Simulation summary

TiTaIrPtGe₂ (space group Pmm2, no. 25), temperature: 300 / r2SCAN meta-GGA / lattice thermal conductivity κ$_{L}$ in the c direction at 300 K from the phonon BTE with the r2SCAN functional 20.08 W/mK
BeSiS$_{3}$ (space group C222$_{1}$), temperature: 300 / r²SCAN+rVV10 / lattice thermal conductivity κ$_{L}$ in the c direction at 300 K from the phonon BTE with the r2SCAN functional 27.98 W/mK
PdB$_{5}$P$_{7}$O$_{26}$ (space group P2), temperature: 300 / r2SCAN meta-GGA / lattice thermal conductivity κ$_{L}$ in the c direction at 300 K from the phonon BTE with the r2SCAN functional 17.26 W/mK
ThHfZr4Ge2O16 (space group P2), temperature: 300 / r2SCAN meta-GGA / lattice thermal conductivity κ$_{L}$ in the c direction at 300 K from the phonon BTE with the r2SCAN functional 1.76 W/mK
BaSnGe (space group Pnma), temperature: 300 / r2SCAN meta-GGA / lattice thermal conductivity κ$_{L}$ in the c direction at 300 K from the phonon BTE with the r2SCAN functional 0.67 W/mK
Pd$_{2}$SeI$_{2}$ (space group P4$_{1}$2$_{1}$2), temperature: 300 / r2SCAN meta-GGA / lattice thermal conductivity κ$_{L}$ in the c direction at 300 K from the phonon BTE with the r2SCAN functional 0.72 W/mK
W$_{2}$SiSe$_{2}$S$_{4}$ (space group P$\bar{3}$m1), temperature: 300 / r²SCAN+rVV10 / lattice thermal conductivity κ$_{L}$ in the c direction at 300 K from the phonon BTE with the r2SCAN functional 0.86 W/mK
YGa(BO$_{3}$)$_{2}$ (space group R$\bar{3}$), temperature: 300, grain: 20 / r2SCAN meta-GGA / lattice thermal conductivity κ$_{L}$ in the c direction at 300 K from the phonon BTE with the r2SCAN functional 9.58 W/mK